Computed values

Within PBEsol ΔSCF on r²SCAN+rVV10 geometries, an F atom (in F5W; bonded to W, and to Al of the surface; F-W 2.12 Å, F-surface Al 1.83 Å) of reacted WF6 (split into F5W (on Al and Ni) and F (on Al)) on bare NiAl(110) (coverage 1.08 per nm²) (remark: not checked against measurements; other products may be lower) is found to have a ΔBE(F 1s) vs. F bonded to W in WF6(g) (adsorbate-free surface work function Φ added) of -3.45 eV.
Within PBEsol ΔSCF on r²SCAN+rVV10 geometries, an F atom (bonded to Ge) of intact adsorbed GeF4 on α-cristobalite SiO2(101) surface with 4.9 single silanol groups per nm² (adsorbed at an areal density of 0.61/nm²) (remark: not checked against measurements; at best metastable, as a reacted form is lower) is found to have a F 1s binding energy minus that of F bonded to Ge in gaseous GeF4 of -2.26 eV.